{"formula": "interstitial N at the coincidence interface of Al3Sc(111) with N-terminated TiN(111)", "case": "most stable interstitial site, one solute atom per 0.87 nm², matched at 1:4 surface cells, rotated by 0°, TiN strained by -3.4% and -3.4%", "xc": "r2SCAN meta-GGA", "remark": "not checked against measurements; an idealized interface, with no sites tried inside the TiN", "segregation energy referenced to an interstitial site in bulk Al₃Sc (negative values favor segregation) [eV]": -0.22}
{"formula": "interstitial B atom at the Σ5 (210)[001] symmetric tilt boundary of L1₂ Al₃Sc", "case": "area per solute atom of 1.12 nm²", "xc": "RPBE", "remark": "not checked against measurements", "segregation energy of the most favorable segregation site, with respect to an interstitial site in bulk Al₃Sc (negative for binding) [eV]": -0.71}
{"formula": "interstitial O at the coincidence interface of Al3Sc(111) with O-terminated α-quartz SiO2(0001)", "case": "one solute per 0.87 nm² of interface, lattice-matched at 3:4 surface cells with a 30° twist, mismatch strain of 1.7% and 1.7% taken up by SiO₂", "xc": "r2SCAN meta-GGA", "remark": "not checked against measurements; an idealized interface, with no sites tried inside the SiO2; the partner has distorted; a lower structure may exist", "segregation energy of the most favorable segregation site, with respect to an interstitial site in bulk Al₃Sc (negative for binding) [eV]": -2.17}
{"formula": "interstitial H at the coincidence interface of Al3Sc(111) with Si-terminated 3C-SiC(111)", "case": "one solute atom per 1.16 nm², matched at 4:13 surface cells, rotated by 13.9°, SiC strained by 4.1% and 4.1%", "xc": "DFT (PBEsol)", "remark": "not checked against measurements; an idealized interface, with no sites tried inside the SiC", "segregation energy of the most favorable segregation site, with respect to an interstitial site in bulk Al₃Sc (negative for binding) [eV]": -0.73}
{"formula": "interstitial oxygen at the coincidence boundary between Al₃Sc(111) and the Ta-terminated (0001) surface of WC-type TaN", "case": "one solute per 0.87 nm² of interface, lattice-matched at 1:4 surface cells with a 0° twist, mismatch strain of -1.6% and -1.6% taken up by TaN", "xc": "r2SCAN meta-GGA", "remark": "not checked against measurements; an idealized interface, with no sites tried inside the TaN", "segregation energy of the most favorable segregation site, with respect to an interstitial site in bulk Al₃Sc (negative for binding) [eV]": -0.21}
{"formula": "interstitial O at the coincidence interface of Al3Sc(111) with two sheets of graphene", "case": "one solute per 0.87 nm² of interface, 3:16 surface-cell match, rotation angle 30°, graphene under 1.8% and 1.8% in-plane strain", "xc": "r2SCAN+rVV10", "remark": "not checked against measurements; an idealized interface, with no sites tried inside the graphene", "segregation energy of the most favorable segregation site, with respect to an interstitial site in bulk Al₃Sc (negative for binding) [eV]": -1.64}
{"formula": "fluorine incorporated interstitially at the coincidence phase boundary between (111)-oriented Al₃Sc and (0001)-oriented ruthenium", "case": "0.87 nm² of interface per solute atom, supercell with 3:13 surface cells, rotation angle 16.1°, in-plane strains in Ru of 2.7% and 2.7%", "xc": "DFT (PBEsol)", "remark": "not checked against measurements; an idealized interface, with no sites tried inside the Ru", "segregation energy of the most favorable segregation site, with respect to an interstitial site in bulk Al₃Sc (negative for binding) [eV]": -0.83}